First-principles data

Formula, Space group, Case, Functional, Square root of the one-axis MSD of silver atoms at 298 K calculated with the r²SCAN functional [Å]
Na3AgBr4, "Pm-3m, No. 221", "element: Ag, at: R", "r2SCAN, harmonic", 0.182